Calculated properties

Calculations on chalcopyrite CuGaS2 (space group I-42d) (-1.2% biaxial strain in the (110) plane) with DFT (r2SCAN) yield a strain-induced change in total energy of 2.911 meV/atom and an average of the two in-plane principal stresses (tension taken as positive) of -2.010 GPa.